We ran HSE06 on r²SCAN+rVV10 geometries on h-BN-like ZnO with 4.17% Sn and 4.17% compensating vacancies on the cation sublattice, constrained to be planar (unstressed, disorder represented by a single Zn$_{44}$Sn$_{2}$O$_{48}$ quasirandom cell) (remark: not checked against measurements) and found that its VBO vs. wurtzite phase, anion-site alignment is -0.26 eV and its E$_{CBM}$ − E$_{CBM}$(wurtzite), aligned at the anions is 0.07 eV.

We ran HSE06 on r²SCAN+rVV10 geometries on planar-constrained layered-hexagonal Zn$_{0.67}$Mg$_{0.33}$O:S (S on 8.33% of anion sites) (unstressed, disorder represented by a single Zn$_{32}$Mg$_{16}$O$_{44}$S$_{4}$ quasirandom cell) (remark: not checked against measurements) and found that its VBO vs. wurtzite phase, anion-site alignment is 0.22 eV and its E$_{CBM}$ − E$_{CBM}$(wurtzite), aligned at the anions is 0.09 eV.

When rs-GaN with 12.5 cation% Mg and 12.5 cation% Sn (unstressed, disorder represented by a single Ga$_{36}$Mg$_{6}$Sn$_{6}$N$_{48}$ quasirandom cell) is calculated with HSE06 on r²SCAN+rVV10 geometries (remark: not checked against measurements), the VBO vs. wurtzite phase, anion-site alignment is -0.23 eV and the E$_{CBM}$ − E$_{CBM}$(wurtzite), aligned at the anions is -0.20 eV.